Compound  Space group  System  Method  Remark  Unstable stacking energy, atoms relaxed only perpendicular to the fault plane [mJ/m²]
cubic CdTe (cadmium telluride)  F-43m, cubic  glide on (111) with slip vector 1/2[1-10], shuffle-set slip, 2×10²⁰ conduction electrons per cubic centimeter  HSE06 on r2SCAN geometries  not checked against measurements  494